ωB97X-D3(BJ) gives gaseous Cr(CO)5(SMe2)⁻ (doublet, in loosely held pieces, anion of: pentacarbonyl(dimethyl sulfide)chromium) a zero-point energy of 3.230 eV.

ωB97X-D3(BJ) predicts that gaseous Mo(CO)5(PH3)⁻ (doublet, in loosely held pieces, anion of: pentacarbonyl(phosphine)molybdenum) has a zero-point energy of 1.766 eV.

ωB97X-D3(BJ) gives gaseous Y(NMe2)2(OH)⁺ (doublet, cation of: bis(dimethylamido)(hydroxo)yttrium) a zero-point energy of 4.745 eV.

ωB97X-D3(BJ) gives gaseous YCp2H⁺ (doublet, rearranged, cation of: bis(cyclopentadienyl)hydridoyttrium) a zero-point energy of 4.853 eV.

ωB97X-D3(BJ) predicts that gaseous InCl2(hfac)⁺ (doublet, cation of: dichloro(hexafluoroacetylacetonato)indium) has a zero-point energy of 1.868 eV.

ωB97X-D3(BJ) gives gaseous AsMe2(NHtBu) (name: (tert-butylamino)dimethylarsine) a zero-point energy of 5.818 eV.

ωB97X-D3(BJ) gives gaseous RuH(iPr-amd)(CO)2⁺ (doublet, cation of: dicarbonyl(N,N'-diisopropylacetamidinato)hydridoruthenium) a zero-point energy of 7.419 eV.

ωB97X-D3(BJ) gives gaseous Zr(OMe)4(NHMe2) (name: (dimethylamine)tetramethoxozirconium) a zero-point energy of 7.125 eV.